Calculated properties

FeGa2Te4 (P-42m), +1% biaxial strain in the (001) plane | SevenNet-0 (machine-learned potential) (remark: not the ground state) | elastic strain energy: 0.580 meV/atom | average in-plane stress (tensile positive): 0.335 GPa